WPt3 in C2/m | r2SCAN | formation energy per atom: -0.29 eV atom⁻¹
CuCdZnTe3(201) slab in #12 | r²SCAN+rVV10 | WF: 5.15 eV